Computed values

monoclinic Fr6H2Br3F (Cm, #8); r²SCAN; electron effective mass m* 0.43 m₀
tetragonal Y2TaBiO8 (I-4m2, #119); HSE; electron effective mass m* 0.77 m₀